First-principles data

Compound & Case & Functional & Remark & Zinc-67 quadrupolar coupling C_Q [MHz] & EFG asymmetry parameter η \\
\hline
amorphous Ga-Zn-O with Ga:Zn = 1:5 & Zn atom (bonded to 4 O; 3.09 Å from the defect) at interstitial H (charge +1; as a hydroxyl; nearest metals Zn at 2.4 Å, Ga at 2.5 Å, Zn at 2.6 Å, Ga at 2.6 Å and Zn at 2.8 Å) & DFT-r2SCAN & such values missed their lab check; a learned potential made the glass & -11.8 & 0.47 \\